Computed values

At the r2SCAN level, VTiSe2 [P-3m1, #164] shows a magnetic moment per atom of 0.00 μ_B/atom.